Simulation summary

Crystal & Space group & Method & Mean electron effective mass [electron masses] \\
\hline
Sr2CuGaO3S & P4/nmm & r2SCAN & 0.32 \\
LiIO₃ & P6₃, #173 & r2SCAN & 1.10 \\
LiSrUBr₆ & P3̄1c, #163 & r2SCAN+U & 9.50 \\
K₂Ni₃Te₄ & Fmmm, #69 & r2SCAN+rVV10 & 0.61 \\
Ba2SrPoO6 & R-3 & r2SCAN & 0.66 \\
Rb₃Sc₂Cl₉ & R3̄c, #167 & r2SCAN+rVV10 & 10.00 \\
CdZn₂Te₃ & Cc, #9 & r2SCAN+rVV10 & 0.11 \\
Rb₂PbTh₂Te₆ & C2/m, #12 & r2SCAN+rVV10 & 1.40 \\
C₂₀H₁₄SSe & P1̄, #2 & r2SCAN+rVV10 & 22.00 \\
K₃Sc₃ZrSe₈ & R3̄m, #166 & r2SCAN+rVV10 & 0.89 \\
AcGaO₃ & Pm3̄m, #221 & r2SCAN & 0.28 \\
K₂Pu₂SnS₆ & C2/m, #12 & r2SCAN+rVV10 & 0.44 \\
Na3AlP3O9N & P213 & r2SCAN & 0.52 \\
Na₂(OH)Cl & P2₁/m, #11 & r2SCAN & 0.46 \\
PtP₂ & Pnnm, #58 & r2SCAN & 0.31 \\
AgMgCr₂O₈ & C2/m, #12 & r2SCAN & 14.00 \\